Simulation summary

According to r2SCAN+D3(BJ), cadmium dichloride (CdCl2) in P-3m1 has an energy relative to the R-3m structure of 0.96 meV/atom. At the r²SCAN level, a nanosheet of WTeSe shows a mean distance to the nearest neighbour of 2.598 Å, a height between the outermost atoms of 3.752 Å, a lattice constant a of 3.434 Å, a lattice constant b of 5.925 Å and a mean distance from the W site to its 6 nearest neighbours of 2.633 Å. At the revPBE level, TaMoCo6 in P-6m2 (-1.5% biaxial strain in the (0001) plane) shows a density of states within about 0.2 eV of the Fermi level of 0.972 states/eV per atom. At the SevenNet-0 (machine-learned potential) level, Mg3CdZn2O6 in Cm (+2% biaxial strain in the (001) plane) shows an energy relative to the unstrained cell of 4.663 meV/atom and a mean in-plane stress, positive in tension of 2.853 GPa. At the GFN1-xTB (tight binding) level, AlB3As4 in P-43m (remark: doubtful: the gap is so narrow that the bands may be inverted) shows a hole mass (harmonic mean over directions) of 0.155 m_e. At the EAM (force field) level, NiAg2Cu4 in I4mm (-1.5% biaxial strain in the (001) plane) shows an energy relative to the unstrained cell of 0.930 meV/atom and a mean in-plane stress, positive in tension of -0.789 GPa. According to GGA-PBE, Ir3Te5Se in Cm (+0.8% biaxial strain in the (010) plane) has a density of states within about 0.2 eV of the Fermi level of 0.202 states/eV per atom, an energy relative to the unstrained cell of 1.643 meV/atom and a mean in-plane stress, positive in tension of 1.378 GPa. According to GGA-PBEsol, ordered Ta0.5Nb0.5C in P-6m2 has a volume of 12.9 Å³ per atom. At the PBE+D3(BJ) level, Al4SeS3 in P-3m1 (P-3m1 order with 0% unlike pairs) shows a density of 2.646 g/cm³, a mean distance to the nearest neighbour of 2.346 Å, a lattice constant a of 3.592 Å and a lattice constant c of 31.80 Å. At the GGA-PBEsol level, Li2MnF5 in C2/c (-1% uniaxial strain along [010]) (remark: not the ground state) shows a longest distance from F to its first shell of neighbours of 2.335 Å and a mean transverse strain of 0.413 %. According to SevenNet-0 (machine-learned potential), SnGeSi10 in Cm has a bulk modulus of 79 GPa. According to r²SCAN, Cs2AgNiF6 in R-3m has a largest spin moment on one atom of 1.850 μB.